* silicon dioxide (space group P3121), α-quartz polymorph, unconfined uniaxial compression parallel to [0001]: r²SCAN deformation energy (0.8% compressive strain) 0.3 meV atom⁻¹, deformation energy (2% compressive strain) 1.7 meV atom⁻¹, deformation energy (4% compressive strain) 6.9 meV atom⁻¹, deformation energy (6% compressive strain) 15.8 meV atom⁻¹, deformation energy (8% compressive strain) 28.6 meV atom⁻¹, deformation energy (10% compressive strain) 45.3 meV atom⁻¹
* cleavage of the Si–Ge bond by aqueous F⁻ in the Si(GeH3)2(OH)-GeH3 cluster model of SiGe, extra explicit waters: 3, etchant: 1 M, mechanism: associative: LC-ωPBE-D3(BJ)/SMD//B3LYP-D4 (remark: this method missed its lab check; no saddle was found, so a constrained structure stands in for it) Gibbs free energy change ΔG on going from the separated reactants to the second TS (Si–Ge scission) at 25 °C 71.9 kJ/mol
* amorphous InGaZnO4, O atom (bonded to 1 In, 1 Ga and 2 Zn; 3.18 Å from the defect) at an O vacancy (charge +2; the missing O was bonded to 1 Ga and 2 Zn; nearest metals Zn at 2.0 Å, Zn at 2.0 Å, Ga at 2.6 Å, Ga at 2.9 Å and In at 3.7 Å): HSE06 on r²SCAN geometries (remark: such values missed their lab check; a learned potential made the glass; includes a lasting rearrangement of the glass) oxygen-17 quadrupolar coupling C_Q -3.34 MHz
* a-Ga-Zn-O (cation ratio Ga:Zn = 5:1), O atom (bonded to 3 Ga; 2.89 Å from the defect) at an O vacancy holding one H (charge -1; as H on metal; the missing O was bonded to 3 Ga; nearest metals Ga at 1.5 Å, Ga at 1.7 Å, Ga at 1.9 Å, Ga at 3.3 Å and Ga at 3.5 Å): LAK on r²SCAN geometries (remark: such values missed their lab check; a learned potential made the glass; metals trap two of the electrons, and in HSE06 such forms are almost never as stable as charge +1) oxygen-17 quadrupolar coupling C_Q 4.53 MHz
* decomposition of surface-bound CO2 to surface-bound CO and O on Ru(0001) already carrying 5.9 O adatoms per nm², cell cross-section 1.02 nm^2: rev-vdW-DF2 (remark: the barrier may be too high, as the path starts above the reactants' lowest state) oxygen-carbon distance in the activated complex (bond being broken) 1.73 Å, TS imaginary mode frequency with a frozen slab (absolute value) 380 1/cm, net charge on the adsorbate at the saddle point (Bader partitioning) -0.76 e, E_ZPE(TS) − E_ZPE(IS) -0.06 eV
* aqueous conversion of [Bi(C5H7O2)(H2O)6]²⁺ (square antiprismatic, singlet, ligand bound by 2 carbonyl O) to [Bi(C5H7O2)(H2O)5]²⁺ (pentagonal bipyramidal, singlet, ligand bound by 2 carbonyl O), balanced by liquid water; ligand, in any protonation state: acetylacetonate: r²SCAN-D4/SMD//B3LYP-D4 with no outer waters (remark: not checked against measurements) standard ΔG at 25 °C -1.0 kJ/mol
* clean Ir(111), C atom (bonded to H and 2 C, and to Ir of the surface; one of 6 alike) of intact adsorbed benzene, adsorbate coverage of 0.98 per nm²: PBEsol ΔSCF on r²SCAN+rVV10 geometries (remark: not checked against measurements) core-level C 1s binding-energy shift (relative to C bonded to H and 2 C in gaseous C6H6, after adding the adsorbate-free surface's work function) -0.41 eV
* gas-phase dissociative ionization e⁻ + GaMe2(OH) → GaMe(OH)⁺ + CH3 + 2 e⁻: ωB97M-V//ωB97X-D3(BJ) (remark: not checked against measurements) 0 K thermochemical threshold energy 9.87 eV
* clean W(110), reaction Hf(NMe2)4 → C8H23HfN4* + H* (by C-H scission; Hf(NMe2)4 = tetrakis(dimethylamido)hafnium) at a full inhibitor layer of 3-hexyne (bound by hexyne → C6H9* + ½ H2; 3.4 per nm²), less one molecule per cell,, simulation cell cross-section 1.48 nm²: r²SCAN+rVV10 q_B(reacting W, TS) from Bader charge analysis 0.17 e, q_B(reacting C, TS) from Bader charge analysis 0.36 e, q_B(reacting H, TS) from Bader charge analysis -0.28 e
* H-terminated Si(111) with one H per top-layer Si atom, etch step (*Si)SiCl3 → *SiCl + SiCl2(g) (SiCl2 leaving; once the site has reacted with 2 HCl), 1.15 nm^2 surface supercell: HSE06-D3(BJ)//r²SCAN+rVV10 (remark: not checked against measurements) ΔE to the adsorbed final state, prior to desorption 1.45 eV
* the reaction HCl* → Cl* + H* on Mo(110) precovered with 5.3 Cl per nm², 1.12 nm² cell: r²SCAN+rVV10//rev-vdW-DF2 (remark: the same calculation in rev-vdW-DF2 missed its lab check on clean surfaces' barriers; an adsorbed state may be short-lived; the saddle is mainly another motion than the bond's breaking) forward activation barrier from the adsorbed reactant 0.18 eV
* dimolybdenum nitride (space group I41/amd), free-standing 0.64 nm thick (100) film, 3-layer slab: r²SCAN Fermi-level DOS per atom 0.779 states/(eV atom)
* sp²-bonded amorphous phase of BN, one N2 molecule, lowest-energy interstitial site of one cell, centre 3.06 Å from the nearest pristine host atom, shortest nonbonded contact N···N 3.09 Å: PBE0-D3(BJ) on r²SCAN+rVV10 geometries (remark: not checked against measurements; the glass is a bond-switching model; for the intact gas, which may also react with the glass) gas insertion energy E_ins (w.r.t. the free gas, negative for binding) -0.27 eV
* *SiH2CH2CHCH2 → *SiHCH2CHCH2 + *H on the Co/Si-terminated CoSi(100) facet: r²SCAN+rVV10//rev-vdW-DF2 (remark: not checked against measurements; the slab's lower magnetic state isn't used) reaction energy at infinite separation of the adsorbed species 0.29 eV
* gas-phase reaction Rh(allyl)3 + H2 → Rh(allyl)2H + propene: ωB97M-V//PBE0-D3(BJ) (remark: not checked against measurements; oxidative addition wasn't searched) enthalpy of activation at 298 K (one step, relative to separated reactants) 100.6 kJ/mol, Gibbs free energy of activation at 298 K and 1 bar (one step, relative to separated reactants) 133 kJ/mol, Gibbs free energy of activation at 500 K and 1 bar (one step, relative to separated reactants) 157 kJ/mol, Gibbs free energy of activation at 700 K and 1 bar (one step, relative to separated reactants) 182 kJ/mol
* bare Ru(0001) versus amorphous Si3N4 with 4.3 NH2 and 4.3 NH per nm², initial uptake of tetrakis(dimethylamido)titanium after the inhibitor (dimethylamino)trimethylsilane (100 Pa; a layer with a one-molecule gap in each cell wherever it stays), precursor at 10 Pa: transition-state theory on rev-vdW-DF2//r²SCAN+rVV10 (no better than guessing on published processes) (remark: this method missed its lab check on sticking probabilities; first steps on ideal surfaces, not a film's selectivity; one patch of a glass that a learned potential made; the slab has a lower form; this approach missed its lab check on selectivity; uptake on Ru(0001) may be too high) orders of magnitude by which uptake on Ru(0001) is faster than on Si3N4 at 150 °C 4.9, orders of magnitude by which uptake on Ru(0001) is faster than on Si3N4 at 250 °C 5.5, orders of magnitude by which uptake on Ru(0001) is faster than on Si3N4 at 350 °C 5.9
* Si-Ge bond oxidation by H2O2 + NH3 in water (SiGe, cluster model SiH2(GeH3)-GeH3), stepwise oxidation mechanism, with 3 additional explicit waters, etchant as a preformed complex at 1 M: B3LYP-D4/C-PCM (remark: this method missed its lab check; ωB97M-V's barriers for Ge and SiGe are far above those from measured etch rates) ΔG at 25 °C from the lower to the upper of the two points defining the ωB97M-V barrier 88.3 kJ/mol
* antipolar Pbca HfO2 (100) slab in vacuum (6 cation layers), indexing cell: 10.0 × 5.2 × 5.0 Å, in-plane lattice: relaxed, reference area: as cut, surfaces: bare: r²SCAN+rVV10 (remark: not checked against measurements) surface formation energy (mean of both faces) 2.36 J/m², E_rel (reference: bulk monoclinic P21/c) 668.5 meV per cation, bulk energy difference ΔE, parent phase minus monoclinic (P21/c) phase 24.0 meV per cation, vacuum-level difference ΔE_vac between the two sides (absolute value) 0.00 eV
* pair of neutral S and Sr atoms in vacuum, unrestricted formalism, lowest electronic state obtained: scalar-relativistic MP2 (remark: unlike r2SCAN's) net number of unpaired spins at a separation of 1.2 Å 0.00, net number of unpaired spins at a separation of 1.4 Å 0.00
* perovskite CaTiO3 with 1 Ti for Ca and 1 Ca vacancy in 8 formula units, lowest arrangement found, stress-free, space group Pmm2: r²SCAN+rVV10 (remark: not checked against measurements) VBM O fraction 0.96, fractional contribution of titanium to the conduction band edge 0.94
* La7Ni16 (space group I-42m), r2SCAN structure: PBEsol + Boltzmann transport with a constant mean free path (remark: the same calculation in r2SCAN missed its lab check) ordinary Hall coefficient R_0 at 295 K in a weak field parallel to a (negative for electron-like carriers) 2.33 ×10⁻¹⁰ m³/C, normal Hall coefficient at 295 K in a weak magnetic field parallel to c (negative for n-type conduction) 3.45 ×10⁻¹⁰ m³/C, ordinary Hall coefficient R_0 in the weak-field limit at 295 K, averaged over directions (negative for electron-like carriers) 2.71 ×10⁻¹⁰ m³/C
* gaseous Ru(NMe2)⁺, quintet, cation of: (dimethylamido)ruthenium: ωB97M-V//ωB97X-D3(BJ) (remark: the singlet is spin-contaminated, so the true gap may differ much; a ground state's spin is unsure) ΔE(quintet → singlet) excluding zero-point energy 0.03 eV
* the gas-phase ion-pair formation e⁻ + TeOF → TeF⁺ + O⁻ + e⁻: ωB97M-V//ωB97X-D3(BJ) (remark: not checked against measurements) 0 K thermochemical threshold energy 11.48 eV
* the gas-phase insertion SiH(CH3)3 + SiH2 → CH3SiH2SiH(CH3)CH3: transition-state theory with Eckart tunneling on PBE0-D3(BJ)//ωB97X-D3(BJ) (remark: the same calculation in ωB97M-V missed its lab check on rates; may be far slower at low pressure) log10 rate constant (cm3 molecule-1 s-1, 100 °C, high-P limit) -16.8, log10 rate constant (cm3 molecule-1 s-1, 200 °C, high-P limit) -16.2, log10 rate constant (cm3 molecule-1 s-1, 300 °C, high-P limit) -15.8, log10 rate constant (cm3 molecule-1 s-1, 400 °C, high-P limit) -15.4